Calculated properties

With r²SCAN+rVV10, we obtain for O-deficient, Ga-doped monoclinic Hf0.5Zr0.5O2 (P21/c), 6.25% of cation sites holding Ga and 1.56% of O sites empty for charge neutrality (epitaxially strained to the (001) plane of the polar phase at +2% biaxial strain, in its own lowest-energy orientation, single Hf15Zr15Ga2O63 SQS) a mass density of 7.774 g/cm3 and an effective infrared-active mode frequency of 342 cm⁻¹. Calculations on tricarbonyl(2,3-dimethylbutadiene)ruthenium adsorbed on amorphous Al2O3 with 7.2 OH per nm² (molecular adsorbate, areal density 0.90 nm⁻²) with r²SCAN+rVV10 (remark: one small patch, and a learned potential made the glass; the surface is metastable, as it has a lower form) yield a shortest adsorbate–surface O–Al distance of 2.42 Å, a largest Δr(Ru–C) upon adsorption of 0.028 Å and a largest Δr(C–O) upon adsorption of 0.012 Å. Calculations on a substitutional Er dopant in diamond (C) (-1 charge state, excluding phonon scattering by free carriers) with PBEsol (partly with r²SCAN force constants) + T-matrix and Boltzmann transport (remark: the same calculation in r2SCAN missed its lab check on dopants that give free carriers; from a small supercell, whose images affect the defect strongly) yield a k_L (300 K, defect conc. 1e17 cm⁻³) of 2280 W m⁻¹ K⁻¹, a κ_L at 300 K with 1 × 10¹⁸ defects/cm³ of 2090 W m⁻¹ K⁻¹, a κ_lat(300 K) at a defect concentration of 1×10¹⁹ cm⁻³ of 1350 W m⁻¹ K⁻¹, a lattice thermal conductivity at 300 K for a defect concentration of 1 × 10²⁰ cm⁻³ of 364 W m⁻¹ K⁻¹ and a 300 K lattice thermal conductivity at a defect density of 1E21 cm-3 of 59.6 W m⁻¹ K⁻¹. Calculations on an interstitial Cl atom in Si (charge state +1) with DFT-r2SCAN (remark: rough, as an atom is too loosely held to be harmonic) yield a minimum principal value of the onsite force-constant tensor Φ_ii of the chlorine atom of 0.9 eV/Å², an on-site IFC of Cl (intermediate axis) of 7.0 eV/Å² and a Cl self-force constant along the stiffest principal axis of 21.7 eV/Å². Calculations on gaseous ZnH(CF3)⁻ (doublet, anion of: hydrido(trifluoromethyl)zinc) with ωB97X-D3(BJ) yield a vibrational zero-point energy of 0.456 eV, a lowest harmonic vibrational frequency of 68 cm⁻¹ and a maximum harmonic vibrational wavenumber of 1556 cm⁻¹. With PBE0-D3(BJ)/SMD//B3LYP-D4, we obtain for the reaction of the HF2⁻ anion with GeF3–OGe(OH)3 (model compound for GeO2) that cleaves the Ge–O linkage in water (with 3 extra explicit water molecules and 1 M etchant, via an associative route) (remark: this method missed its lab check; no saddle was found, so a constrained structure stands in for it; in ωB97M-V/SMD it lies below a neighboring minimum, so is no barrier from that side) a Gibbs free energy of the first transition state (Ge-F bond formation and H transfer) relative to the separated reactants at 25 °C of 9.4 kJ mol⁻¹. Calculations on O3 adsorption on clean Ia-3 In2O3(111) (coverage 0.56 per nm², reacted: split into O2 (on In) and O (on In and O), 1 O-O bond opened) with RPBE-D3//r²SCAN+rVV10 (remark: other products may be lower) yield an E_ads for reactive adsorption from the gas phase (negative if exothermic) of -0.58 eV. With HSE06 ΔSCF on r²SCAN+rVV10 geometries, we obtain for a C atom (bonded to 3 H and O) of intact adsorbed SiMe3(OMe) on a-HfO2 functionalized with OH at 6.7 groups/nm² (areal coverage of 0.84 per square nanometer) (remark: not checked against measurements; one small patch, and a learned potential made the glass) a core-level C 1s binding-energy shift (relative to C bonded to 3 H and O in gaseous SiMe3(OMe)) of -0.93 eV. With r²SCAN+rVV10, we obtain for perovskite SrTiO3 with 6 Ba for Sr in 8 formula units (one quasi-random cell, stress-free, space group Cm) (remark: not checked against measurements) an effective coordination number of Sr of 11.8, a largest deviation of Sr from its ideal lattice site of 0.12 Å, an average distance from Ti to its bonded neighbors of 1.955 Å, a shortest Ti–ligand distance of 1.869 Å, an effective coordination number of Ti of 5.4 and a largest deviation of Ti from its ideal lattice site of 0.19 Å. With DFT-r2SCAN, we obtain for a Cl-on-O substitution next to a Li-on-Ga substitution in beta-Ga2O3 (charge-state-specific ground-state geometry) (remark: the supercell may bias an open shell's anisotropy; not checked against measurements) a rate of change of the formation energy with equibiaxial tensile strain in (001), charge +1, Fermi level at the top of the valence band of -217 meV/% and a linear coefficient of E_f(ε) for uniaxial stress in the [100] direction, ε > 0 in tension, charge state +1, ε_F at the VBM of -79 meV/%. With harmonic transition-state theory on r²SCAN+rVV10//rev-vdW-DF2, we obtain for acetylacetonate dissociation into CH3C(O)CHC(CH2)O and H on the Al/Ir-terminated (110) surface of IrAl (acac: acetylacetonate) (remark: the same calculation in rev-vdW-DF2 missed its lab check on barriers) a log10 k_f(200 °C) in s⁻¹ of 8.2, a log10 k_f(300 °C) in s⁻¹ of 9.1, a log10 k_f(400 °C) in s⁻¹ of 9.7 and a log10 of the backward rate constant in site⁻¹ s⁻¹ at 300 °C and unit coverages of 3.7. With B3LYP-D4/C-PCM, we obtain for the first transition state in the aqueous cleavage of the Si-Si bond of Si(OH)2-Si on an edge of a ten-atom cage cut from silicon and capped with H, as on a (100) face (a cluster model of silicon) by HF (3 further explicit waters, etchant at 1 mol/L, associative path; at this point: Si-F forms and 2 H transfers) an internuclear distance of the scissile Si–Si bond to the leaving group of 2.369 Å, a magnitude of the unstable-mode frequency of 74 cm⁻¹, a r(Si–F, forming) of 1.985 Å and a ∠(forming bond, bond to LG) of 84 deg. With PBE0-D3(BJ)/SMD//B3LYP-D4, we obtain for the aqueous cleavage of the Si-Si bond of SiH3-SiH3 (a cluster model of silicon) by HCl (3 further explicit waters, etchant at 1 mol/L, its parts already together, direct path with no adduct) (remark: this method missed its lab check) a ΔG_RC relative to isolated reactants (T = 25 °C) of 28.8 kJ mol⁻¹ and a Gibbs energy of the transition state relative to the separated reactants (Si-Cl forms, Si-Si breaks and H transfer, 25 °C) of 131.6 kJ/mol. Calculations on a random distribution of Al on the Ru sublattice of cubic intermetallic RuAl (Pm-3m) (concentration 6% on the ruthenium sublattice, 2.8 per 100 sites overall) with DFT-PBEsol yield a ρ of 7.73 g/cm3 and a ΔV/V_0 vs. the defect-free crystal with equal site count (uncertainty ≥ 0.5 percentage points) of 0.9 %. Calculations on the reaction Ti(N(CH3)2)2* + H* → Ti(N(CH3)2)* + HN(CH3)2* on Al-terminated γ-TiAl(110) with rev-vdW-DF2 (remark: this method puts whole depositions too far uphill) yield a ΔE of reaction with adsorbates at infinite separation of 1.11 eV. With transition-state theory on r²SCAN+rVV10, we obtain for one CO molecule in amorphous SiC:H with a hydrogen content of 42 at.% (simulation cell Si40C44H60) (at the limiting aperture of a single model cell, centered 1.23 Å from the closest atom of the undeformed glass, with a nearest contact of 1.87 Å from diffusant C to network H) (remark: not checked against measurements; the glass is a bond-switching model; for the intact gas, which may also react with the glass; uncertain by an order of magnitude or more; a real film may be far more permeable) a log10 of that cell's dilute-gas permeability in mol/(m s Pa) at 25 °C of -31.0, a log10 of that cell's dilute-gas permeability in mol/(m s Pa) at 200 °C of -25.3 and a log10 of that cell's dilute-gas permeability in mol/(m s Pa) at 400 °C of -22.4. Calculations on the reaction O-H* + SiMe3(NMe2) → O-SiMe3* + HNMe2 (first ligand exchange) on amorphous SiO2 with 4.1×10¹⁴ OH/cm² (A = 1.45 nm² per surface cell) with rev-vdW-DF2//r²SCAN+rVV10 (remark: not checked against measurements; one patch of a glass that a learned potential made) yield a ΔE_ads before reaction (negative if bound) of -0.97 eV, an energy change on going from the separated reactants to the separated products of -0.92 eV, a best-site reaction energy including product desorption, from separated reactants to separated products (best of the sites found) of -0.96 eV, an energy change from separated reactants to products still adsorbed on the surface of -1.39 eV and a desorption energy of the volatile product of 0.47 eV. With DFT-r2SCAN, we obtain for Zn0.67Mg0.33O in the flat-layer P6_3/mmc-type hexagonal structure (planarity imposed), cation sites 2.08% occupied by Ti and 2.08% vacant for charge neutrality (0 GPa, Zn30Mg16TiO48 quasirandom supercell, single configuration) (remark: not checked against measurements) a unit-cell edge length a of 3.449 Å and a lattice constant c of 4.344 Å. With scalar-relativistic PBE0, we obtain for the Ca + Os system (two neutral atoms in free space) (b = 0 trajectory on the lowest electronic state found, as a function of relative translational energy) (remark: not checked against measurements) a distance of closest approach r_0 at E = 300 eV of 0.843 Å, a distance of closest approach r_0 at E = 1000 eV of 0.619 Å and a distance of closest approach r_0 at E = 3000 eV of 0.4395 Å. With RPBE//rev-vdW-DF2, we obtain for the elementary step SiBr2I2* + * → SiBr2I* + I* on Mo3Si(110) with Si termination (remark: the barrier may be too low, as DFT didn't follow the whole path; the saddle is mainly another motion than the bond's breaking) an intrinsic activation energy of the surface step, from the adsorbed reactant of 0.20 eV and a transition-state energy referenced to the vapor-phase reactant of -0.56 eV. Calculations on a Si-on-Y substitution next to the O self-interstitial in bixbyite Y2O3 (-1 charge state, on the yttrium site with 6 oxygen neighbors between 2.25 and 2.33 Å) with DFT-r2SCAN (remark: such values missed their lab check, which had only other elements) yield a ΔE_B(Y 3d) w.r.t. perfect bulk (initial-state approx., 1 atom, 4.6 Å from defect center) of -0.52 eV. With DFT-PBEsol, we obtain for a substitutional Sc dopant in Mo (remark: this method missed its lab check) a formation energy relative to the unstrained crystal at -1.5% hydrostatic volume strain of 64 meV, a formation energy relative to the unstrained crystal at +1.5% hydrostatic volume strain of -70 meV, a formation energy shift under -2% in-plane biaxial strain on (110) of 87 meV, a formation energy shift under +2% in-plane biaxial strain on (110) of -105 meV, a ΔE^f (σ ∥ [100], ε = -1%) of 22 meV and a ΔE^f (σ ∥ [100], ε = +1%) of -22 meV. With optB88-vdW//rev-vdW-DF2, we obtain for the reaction CF2O* → CFO* + F* on Cu(111) (remark: not checked against measurements) a ΔE of reaction with adsorbates at infinite separation of -0.39 eV. Calculations on wurtzite-type AlN with calcium substituted on 4.17% and germanium on 4.17% of the cation sites (zero external stress, random alloy modelled by one Al44Ca2Ge2N48 SQS, no domain walls) with r²SCAN+rVV10 yield a frozen-ion piezoelectric stress coefficient e33 of -0.45 C/m², an e33, ionic part of 1.92 C/m² and an elastic stiffness coefficient C33, clamped-ion contribution of 456 GPa.